Calculated properties

In the lab, bulk TaN (ε, hexagonal, P-62m) shows a band gap of 0 eV (a metal, no gap). We ran PBE on the (11-20) facet of TaN [P-6m2] (5.8 Å thick film) and found that its theoretical energy band gap is 0.00 eV.

We ran HSE06 on Cs2PbCl6 [I4/mmm] and found that its theoretical energy band gap is 2.55 eV.

In the lab, GaTe (C2/m) shows a band gap of 1.8 eV (0 K). When ε-GaTe [P-6m2] is calculated with HSE06@PBE, the theoretical energy band gap is 0.78 eV.

We ran revPBE on r-TiAl2 and found that its theoretical energy band gap is 0.00 eV.

When Mg2Zn2TeSe3 [R3m] is calculated with HSE06, the theoretical energy band gap is 1.54 eV.

In experiments on bulk Ni (Fm-3m), the band gap is 0 eV (a metal, no gap). When the (001) facet of Ni [Fm-3m] (12.1 Å thick film) is calculated with PBE, the theoretical energy band gap is 0.00 eV.

We ran PBE on Sr4Pd8As4BiSbP2 [I4mm] and found that its theoretical energy band gap is 0.00 eV.

In experiments on bulk GaSb (zincblende, F-43m), the band gap is 0.67 eV (300 K). When the (110) facet of zinc-blende GaSb (4.3 Å thick film) is calculated with PBE, the theoretical energy band gap is 1.04 eV.